DFT results

| crystal | system | functional | remark | log10 relative uptake rate of TiN with a NH adlayer with respect to SiO2 at 150 °C | log10 relative uptake rate of TiN with a NH adlayer with respect to SiO2 at 250 °C | log10 relative uptake rate of TiN with a NH adlayer with respect to SiO2 at 350 °C |
|---|---|---|---|---|---|---|
| TiN(111), with a full layer of NH in the places of the next N versus amorphous SiO2 with 4.1 OH per nm² | initial uptake of (cyclopentadienyl)tris(dimethylamido)hafnium with no inhibitor, precursor at 10 Pa | transition-state theory on r2SCAN+rVV10 (no better than guessing on published processes) | this method missed its lab check on sticking probabilities; first steps on ideal surfaces, not a film's selectivity; one patch of a glass that a learned potential made; the slab has a lower form; this approach missed its lab check on selectivity; uptake on NH-covered TiN may be too high | -19.5 | -17.6 | -16.2 |